Simulation summary

With DD-PBE0 on HSE06 geometries, we obtain for the C–N complex (C_{i}–N_{i}) in diamond cubic Si (space group Fd-3m) (charge 0, spin 1/2, about Cs symmetry, nucleus: Si with 4 Si at 2.32 to 2.36 Å, 3.42 Å from the atom with the most spin, mean of 2 alike) (remark: the isotropic part lacks core polarization) a ²⁹Si isotropic hyperfine coupling constant of -31.0 MHz and a ²⁹Si dipolar hyperfine coupling T (A∥ = a_iso + 2T) of -5.10 MHz.